Simulation summary

Calculations on a neutral missing Cd atom (V_Cd) (site 6 of 6) in Cd6Se5Te in No. 1 (24-atom simulation cell, with respect to the elemental phases) with DFT-r2SCAN yield a formation energy E_f of 3.52 eV.
With DFT-PBE, we obtain for TiMoC in P3m1 (remark: without LO-TO splitting) a highest Γ-point phonon frequency of 650 1/cm.
Calculations on a 2D form of SnGeSb4Se8 in No. 8 (2 ML) with PBE+D3(BJ) yield a cleavage energy Ecl of 0.44 J/m².
Calculations on ZrTi3NbN5 in No. 107 with LDA (VWN) yield a D(E) averaged from about 0.4 eV below to about 0.4 eV above EF of 0.415 states/eV per atom.
Calculations on YRe2SiC in Cmcm with r2SCAN+rVV10 yield a D(E) averaged from about 0.4 eV below to about 0.4 eV above EF of 0.453 states/eV per atom.
With vdW-DF-cx, we obtain for neutral interstitial H (H_i) in WCu in No. 123 (copper-rich, 32 atoms/cell) (remark: doubtful: it includes the strain energy of another functional's geometry) a formation energy E_f of 0.05 eV.
Calculations on the (11-20) surface of GaAl2As3 in P3m1 (8.0 Å film) with DFT-PBEsol yield a VBM depth below vacuum of 5.26 eV.
With DFT (LDA), we obtain for Ta5NbN6 in No. 8 (remark: doubtful) a D(E) averaged from about 0.4 eV below to about 0.4 eV above EF of 0.122 states/eV per atom.
Calculations on a neutral Sb interstitial in NiSb2 in Pnnm (24-atom cell) with AM05 yield a D(E) averaged from about 0.4 eV below to about 0.4 eV above EF of 0.459 states/eV per atom.
With vdW-DF-C09, we obtain for a sheet of 1T-CrTe2 in P-3m1 (5 layers) a D(E) averaged from about 0.2 eV below to about 0.2 eV above EF of 0.529 states/eV per atom, a degree of spin polarisation around EF of 50.32 % and a maximum atom-resolved spin moment of 2.715 Bohr magnetons.
With DFT-PBEsol, we obtain for the (010) surface of Si4C3Ge in Cm (6.4 Å film) a CBM depth below vacuum of 4.31 eV.
Calculations on a (001)-oriented surface of silicon (16.3 Å film with H-terminated surfaces) with PW91 yield a CBM depth below vacuum of 4.00 eV.
Calculations on a P-for-C substitution (P_C) (site 1 of 4) in GeSi4C4Sn in No. 156 (on 1 of 12 sublattice sites) with DFT-PBEsol (remark: doubtful: it includes the strain energy of another functional's geometry) yield an energy of substitution of 0.59 eV.
Calculations on the (100) surface of orthorhombic TiNiSi in Pnma (12.2 Å film) with DFT-r2SCAN yield a D(E) averaged from about 0.2 eV below to about 0.2 eV above EF of 0.450 states/eV per atom.
Calculations on cuprite dicopper oxide with DFT-r2SCAN yield a cell parameter a of 4.258 angstrom, a D_calc of 6.157 g/cc, an avg. NN distance rNN of 1.844 angstrom and a min. internuclear distance of 1.844 angstrom. In experiments on it, a = 4.26 Å (cubic) and the density is 6 g/cm³ (293 to 298 K).
With DFT-PBE, we obtain for a sheet of Si2Ge2H a VBM depth below vacuum of 4.38 eV.
Calculations on a 2D form of SnBiSbSe4 in No. 160 (1L) with DFT (LDA) yield a formation energy per atom of -0.31 eV/atom.
With DFT-PBEsol, we obtain for a neutral Sn vacancy in Au5Sn in R32 (24-atom cell) (remark: doubtful: the k-mesh, or the interpolation on it, may be too coarse) a D(E) averaged from about 0.4 eV below to about 0.4 eV above EF of 0.356 states/eV per atom.
With PET-OMat-S+D3(BJ) (machine-learned potential), we obtain for a 2D form of Hf3ZrSe8 a formation energy per atom of -1.24 eV/atom.
Calculations on a (11-20)-oriented surface of L11 CoPt (6.8 Å slab) with DFT-PBE yield a D(E) averaged from about 0.2 eV below to about 0.2 eV above EF of 1.252 states/eV per atom, a degree of spin polarisation around EF of -64.20 % and a maximum atom-resolved spin moment of 2.034 Bohr magnetons.
With PET-OMAD-S (machine-learned potential), we obtain for a Ga-for-Si substitution (Ga_Si) (next to 4 Ge) in Ge2Si3 in No. 12 (on 1 of 18 sublattice sites) an energy of substitution of 0.11 eV.
With SCAN, we obtain for ReMo3Sb2S4 in No. 6 a D(E) averaged from about 0.4 eV below to about 0.4 eV above EF of 0.296 states/eV per atom.
Calculations on Li4GeS2O2 in Cmcm with DFT-PBE yield a static dielectric constant of 41.3.
With HSE03, we obtain for CdInGaSe4 in No. 82 a calculated energy gap of 1.80 eV.